Task: estimate the DFT-r2SCAN result for an extra La atom in amorphous Zn2SiO4 (charge +3, mean over cells) (remark: a learned potential made the glass).
Answer: q_Bader(La) at the starting point of migration 2.27 e, total magnetisation at the starting point of the migration path 0.0 μB, distance from La to its nearest atom at the start of migration 2.36 Å and lattice strain energy of the amorphous network before the migration jump 3.88 eV